the product complex of the gas-phase ligand exchange SnHCl + AlH3 → SnH2 + AlH2Cl (singlet) was studied in r2SCAN-D4//ωB97X-D3(BJ) (remark: not checked against measurements), where its enthalpy relative to the separated reactants at 298 K equals -186.5 kJ/mol.
Within r2SCAN-D4//ωB97X-D3(BJ), the product adduct of the vapor-phase abstraction step InF3 + GeH3 → InF2 + GeH3F (in the doublet electronic state) (remark: not checked against measurements) is found to have an enthalpy relative to the separated reactants at 298 K of -170.1 kJ/mol.
the reactant complex of the gas-phase ligand exchange WOF4 + Al(N(CH3)2)3 → WO(N(CH3)2)F3 + Al(N(CH3)2)2F (singlet) was studied in ωB97M-V//ωB97X-D3(BJ) (remark: not checked against measurements), where its enthalpy relative to the separated reactants at 298 K equals -138.5 kJ/mol.